DFT results

| crystal | symmetry | theory | remark | largest site-resolved magnetic moment [μB] | μ_0M [T] | E(lowest non-FM order) − E(FM) [meV per magnetic atom] |
|---|---|---|---|---|---|---|
| Mo12ScGd7O48 | #8 | r²SCAN | the magnetic order is undecided | 6.86 | 0.07 | 0.0 |